Simulation summary

r²SCAN+rVV10 predicts that Pnma PtSi(100) on P21212 As2SO6(001) (remark: this method failed a lab check: work of separation) has a work of interfacial separation of 0.415 J m-2. r²SCAN+rVV10 gives rhombohedral Bi2Te3(0001) on trigonal La2O3(0001) a work of interfacial separation of 0.301 J m-2, a minimum interfacial distance of 3.22 Å and an interfacial dipole energy of 0.107 eV. r²SCAN+rVV10 predicts that rhombohedral Ti2O3(0001) on hexagonal CdSe(0001)A (remark: this method failed a lab check: work of separation) has a work of interfacial separation of 1.12 J m-2. r²SCAN+rVV10 predicts that tetragonal InBi(102) on hexagonal Ru(10-11), lattice match 4 has a work of interfacial separation of 2.68 J m-2, a minimum interfacial distance of 2.68 Å and a Φ(InBi) − Φ(Ru) of -0.859 eV. r²SCAN+rVV10 predicts that cubic ErMg(110) on hexagonal TaB2(10-11) has a work of interfacial separation of 2.93 J m-2, a minimum interfacial distance of 2.42 Å and a Φ(ErMg) − Φ(TaB2) of -0.703 eV. r²SCAN+rVV10 predicts that cubic InSb(100) on rhombohedral BaSnF6(11-20) has a work of interfacial separation of 0.268 J m-2, a minimum interfacial distance of 2.50 Å and an interfacial dipole energy of 0.266 eV. r²SCAN+rVV10 gives cubic Cu(100) on monoclinic La2Si2O7(001) (remark: this method failed a lab check: work of separation) a work of interfacial separation of 0.913 J m-2. r²SCAN+rVV10 gives cubic Cu(100) on cubic Nb3Pt(100) a work of interfacial separation of 4.08 J m-2, a minimum interfacial distance of 2.53 Å and a Φ(Cu) − Φ(Nb3Pt) of 0.127 eV. r²SCAN+rVV10 gives tetragonal PbF4(001) on rhombohedral LiCoO2(10-14) a work of interfacial separation of 1.94 J m-2, a minimum interfacial distance of 1.80 Å and an interfacial dipole energy of 3.83 eV. r²SCAN+rVV10 predicts that cubic Ca2Ta2O7(100) on orthorhombic Ca3Ti2O7(100) has a work of interfacial separation of 1.15 J m-2, a minimum interfacial distance of 1.90 Å and an interfacial dipole energy of 1.98 eV. r²SCAN+rVV10 predicts that Pm-3m CoGa(111) on P63/mmc NbSe2(0001) has a work of interfacial separation of 1.78 J m-2, a minimum interfacial distance of 2.19 Å and a Φ(CoGa) − Φ(NbSe2) of -1.26 eV. r²SCAN+rVV10 predicts that cubic ZnSe(110) on orthorhombic YScO3(001) has a work of interfacial separation of 1.30 J m-2, a minimum interfacial distance of 1.95 Å and an interfacial dipole energy of 0.883 eV. r²SCAN+rVV10 gives rhombohedral MgPSe3(0001) on rhombohedral MoS2(0001) a work of interfacial separation of 0.280 J m-2, a minimum interfacial distance of 3.52 Å and an interfacial dipole energy of -0.0635 eV. r²SCAN+rVV10 gives tetragonal HfO2(101) on rhombohedral RbLaO2(0001) a work of interfacial separation of 0.273 J m-2, a minimum interfacial distance of 3.12 Å and an interfacial dipole energy of 0.695 eV. r²SCAN+rVV10 gives cubic Pd(100) on orthorhombic ZrSi(010) a work of interfacial separation of 4.50 J m-2, a minimum interfacial distance of 2.29 Å and a Φ(Pd) − Φ(ZrSi) of 0.586 eV. r²SCAN+rVV10 gives cubic RuTe2(111) on hexagonal SrAgP(0001) a work of interfacial separation of 1.72 J m-2, a minimum interfacial distance of 2.27 Å and an interfacial dipole energy of 0.300 eV. r²SCAN+rVV10 gives cubic SrZrO3(100) on tetragonal InGaP2(100) [zincblende (110)], lattice match 3 a work of interfacial separation of 0.969 J m-2, a minimum interfacial distance of 2.22 Å and an interfacial dipole energy of -1.85 eV. r²SCAN+rVV10 gives cubic RbI(100) on tetragonal SnO2(110) a work of interfacial separation of 0.547 J m-2, a minimum interfacial distance of 2.64 Å and an interfacial dipole energy of -1.89 eV. r²SCAN+rVV10 gives P6/mmm YSi2(10-11) on 4H SiC(11-20) (remark: this method failed a lab check: work of separation) a work of interfacial separation of 2.09 J m-2. r²SCAN+rVV10 predicts that tetragonal La2O2Te(101) on orthorhombic SrY2O4(100) has a work of interfacial separation of 0.984 J m-2, a minimum interfacial distance of 2.30 Å and an interfacial dipole energy of -0.0335 eV. r²SCAN+rVV10 gives Pnma Ir2Si(010) on Pm-3n W(100) a work of interfacial separation of 5.88 J m-2, a minimum interfacial distance of 2.50 Å and a Φ(Ir2Si) − Φ(W) of 0.127 eV. r²SCAN+rVV10 gives Fm-3m Au(110) on R-3m CaGa2As2(11-20) (remark: this method failed a lab check: work of separation) a work of interfacial separation of 1.66 J m-2. r²SCAN+rVV10 gives Cd(0001) on HfO2(210) (polar orthorhombic hafnia structure) (remark: this method failed a lab check: a work of adhesion's change between two substrates) a work of separation (WoS) of 0.750 J m-2, an effective work of adhesion min(W_sep, 2γ_metal) of 0.747 J m-2 and a θc of 51.3 deg. r²SCAN+rVV10 gives cubic LaPb3(111) on orthorhombic Cu2GeTe3(101) a work of interfacial separation of 1.08 J m-2, a minimum interfacial distance of 2.68 Å and a Φ(LaPb3) − Φ(Cu2GeTe3) of -1.04 eV.